crystal	system	theory	smallest C-Cu spacing around the C solute [Å]	net atomic charge of the C solute (Bader) [e]	volume of the Voronoi polyhedron around the C solute [Å^3]
C solute at a Σ7 (111) twist boundary in fcc Cu	energetically preferred site, 1.16 nm² of boundary area per solute atom	r2SCAN meta-GGA	1.93	-0.97	7.6